When the (100) surface of La4Cu3MoO12 in P21/m (ending in 4 O over 2 Cu) is calculated with r²SCAN, the shift of the outer O atoms toward the vacuum, relative to the slab midplane is -0.17 Å.